Q: What does DFT (r2SCAN) give for a Re-for-Zr substitution (Re_Zr) in zircon-type ZrSiO4?
A: The distance from the Re atom to its nearest neighbour, O (charge -1) is 2.09 Å, the displacement of the Re atom from the lattice site (charge -1) is 0.38 Å, the distance from the Re atom to its nearest neighbour, O (charge -2) is 2.11 Å, the displacement of the Re atom from the lattice site (charge -2) is 0.62 Å, the distance from the Re atom to its nearest neighbour, O (charge -3) is 2.10 Å and the displacement of the Re atom from the lattice site (charge -3) is 0.77 Å.